Computed values

| formula | space group | method | result |
|---|---|---|---|
| MgV3O7 | Pnma | r²SCAN+U | theoretical density 3.65 g/cm3; energy above the lowest-energy combination of other phases 30 meV/atom |
| NaHf5N6 | C2/m | DFT-r2SCAN | net spin moment 0.0 μB/atom |